Computed values

[HSE06@PBE] cubic MgO (magnesia) (Fm3̄m), neutral F at an interstitial site (Fᵢ), 32-atom cell: computed gap between filled and empty levels = 3.480 eV, net spin moment of the cell = 1 μB, largest spin moment on one atom = 0.411 μB